DFT results

formula & case & theory & remark & result \\
\hline
the reaction CuCl* + H* → Cu* + HCl* on Al-terminated θ-CuAl2(001) precovered with 19.2 H per nm² & 1.46 nm² cell & r2SCAN+rVV10//rev-vdW-DF2 & the same calculation in rev-vdW-DF2 missed its lab check on clean surfaces' barriers; the surface itself rearranges; the layer rearranges into a higher form than its reference, and a lower one may exist & E$_{act}$ vs. separately adsorbed reactants 2.44 eV; reverse barrier referenced to the products adsorbed separately 1.03 eV \\
the reaction Ru(acac)3* + H* → Ru(acac)2* + Hacac* on Ru(10-11) & Hacac: acetylacetone (enol), acac: acetylacetonate & optB88-vdW//rev-vdW-DF2 & the same calculation in rev-vdW-DF2 missed its lab check; close to its periodic image, so may depend on the cell's size; the saddle is only one stage's, and another may be higher; the barrier may be far too high, as the path may not begin at the reactant's lowest pose; DFT didn't follow the whole path & E$_{act}$ vs. separately adsorbed reactants 1.42 eV \\
reaction HfCp2Cl2* + H* → HfCp2Cl* + HCl* on Hf/N-terminated HfN(100) & - & r2SCAN+rVV10//rev-vdW-DF2 & the same calculation in rev-vdW-DF2 missed its lab check; only an estimate, as no saddle converged; a reactant or product has no intact minimum & E$_{act}$ vs. separately adsorbed reactants 2.35 eV \\
reaction MoO2(acac)2* + O* → MoO2(acac)* + CH3C(O)2CHC(CH3)O* on Mo(321) precovered with 7.8 O per nm² & 1.67 nm² cell, acac: acetylacetonate & optB88-vdW//rev-vdW-DF2 & the same calculation in rev-vdW-DF2 missed its lab check on clean surfaces' barriers; the layer rearranges into a higher form than its reference, and a lower one may exist; only an estimate, as no saddle converged & E$_{act}$ vs. separately adsorbed reactants 2.90 eV \\
step from cyclo[CCH(O)CH$_2$CH$_2$CCHCH$_2$CH$_2$]* and O* (initial state) to cyclo[CCH(O)CH$_2$CH$_2$CCHCHCH$_2$]* and OH* (final state) on the Rh(100) facet & - & RPBE//rev-vdW-DF2 & a lower path, on which other bonds change too, may exist & E$_{act}$ vs. separately adsorbed reactants 1.42 eV \\
Langmuir–Hinshelwood step Ni(tmeda)Cl$_2$* + AlH$_2$* → Ni(tmeda)Cl* + AlH$_2$Cl* on Al-terminated Ni$_2$Al$_3$(10$\bar{1}$1) & tmeda: tetramethylethylenediamine & rev-vdW-DF2 & this method missed its lab check; a lower path, on which other bonds change too, may exist & E$_{act}$ vs. separately adsorbed reactants 0.59 eV \\
surface step SiH$_4$* + Br* → SiH$_3$* + HBr* on the Sc/Si-terminated (010) surface of ScSi, indexed with axes c < a < b & - & rev-vdW-DF2 & this method missed its lab check & E$_{act}$ vs. separately adsorbed reactants 2.39 eV \\
the reaction cyclo[CCHCHCHCHCH]* + O* → cyclo[CCCHCHCHCH]* + OH* on Ir(100) & - & RPBE//rev-vdW-DF2 & the barrier may be too low, as DFT didn't follow the whole path & E$_{act}$ vs. separately adsorbed reactants 0.88 eV \\
Ta(CH$_3$O)(NH$_2$)(a) + H(a) → Ta(NH$_2$)(a) + CH$_3$OH(a) on an ε-TaN(10$\bar{1}$1) slab terminated by N atoms & - & rev-vdW-DF2 & this method missed its lab check; the saddle is only one stage's, and another may be higher; DFT didn't follow the whole path & E$_{act}$ vs. separately adsorbed reactants 3.00 eV \\
reaction MoCp2* + H* → Mo(Cp)* + CpH* on Si-terminated hexagonal MoSi2(10-11) & - & optB88-vdW//rev-vdW-DF2 & the same calculation in rev-vdW-DF2 missed its lab check; the surface itself rearranges; the path may rise further; only an estimate, as no saddle converged & E$_{act}$ vs. separately adsorbed reactants 1.41 eV \\
Langmuir–Hinshelwood step Al(CH$_3$)$_3$* + NiCl$_2$* → Al(CH$_3$)$_3$Cl* + NiCl* on Ni(111) & - & r2SCAN+rVV10//rev-vdW-DF2 & the same calculation in rev-vdW-DF2 missed its lab check; only an estimate, as no saddle converged & E$_{act}$ vs. separately adsorbed reactants 0.44 eV \\
Si$_2$H$_6$* + Br* → SiH$_3$SiH$_2$* + HBr* on Si-terminated NbSi$_2$(10$\bar{1}$2) with a Br precoverage of 6.5 per nm² & 1.53 nm² of surface per periodic cell & RPBE//rev-vdW-DF2 & the surface itself rearranges; an adsorbed state may be short-lived; the barrier may be too high, as the path starts above the reactants' lowest state; the layer rearranges into a higher form than its reference, and a lower one may exist & E$_{act}$ vs. separately adsorbed reactants 2.65 eV \\
reaction Ni(iPr-amd)2* + H* → Ni(iPr-amd)* + HiPr-amd* on Ni/Si-terminated NiSi(010) (axes b < a < c) & HiPr-amd: N,N'-diisopropylacetamidine, iPr-amd: N,N'-diisopropylacetamidinate & RPBE//rev-vdW-DF2 & the surface itself rearranges; the barrier may be far too high, as the path may not begin at the reactant's lowest pose; may include a sideways shift of the top layer, which this method favours; only an estimate, as no saddle converged & E$_{act}$ vs. separately adsorbed reactants 2.21 eV \\
Si$_2$H$_6$* + Cl* → SiH$_3$SiH$_2$* + HCl* on Si-terminated NiSi$_2$(111) with a Cl precoverage of 8.7 per nm² & 1.15 nm² of surface per periodic cell & optB88-vdW//rev-vdW-DF2 & the same calculation in rev-vdW-DF2 missed its lab check on clean surfaces' barriers; the surface itself rearranges; the layer rearranges into a higher form than its reference, and a lower one may exist; the barrier may be too high, as the path starts above the reactants' lowest state; a lower path, on which other bonds change too, may exist & E$_{act}$ vs. separately adsorbed reactants 2.72 eV; reverse barrier referenced to the products adsorbed separately 2.03 eV \\
reaction Si2H6* + Cl* → SiH3SiH2* + HCl* on Si-terminated MnP-type RhSi(011) (axes b < a < c) precovered with 8.8 Cl per nm² & 1.58 nm² of surface per periodic cell & rev-vdW-DF2 & this method missed its lab check on clean surfaces' barriers; an adsorbed state may be short-lived; a lower minimum lies just before the saddle; DFT didn't follow the whole path & E$_{act}$ vs. separately adsorbed reactants 0.66 eV \\
reaction Ti(CH3)Cl3* + Al* → Ti(CH3)Cl2* + AlCl* on Al-terminated γ-TiAl(110) precovered with 17.5 Al per nm² & 1.37 nm² of surface per periodic cell & r2SCAN+rVV10//rev-vdW-DF2 & the same calculation in rev-vdW-DF2 missed its lab check on clean surfaces' barriers; the energy of spin polarization is rev-vdW-DF2's; only an estimate, as no saddle converged; the slab's lower magnetic state isn't used; the top lies below the separated reactants or products & E$_{act}$ vs. separately adsorbed reactants -0.13 eV \\
surface step SiCH3* + H* → CH4* + Si* over Co/Si-terminated CoSi2(110) & - & RPBE//rev-vdW-DF2 & - & E$_{act}$ vs. separately adsorbed reactants 2.11 eV \\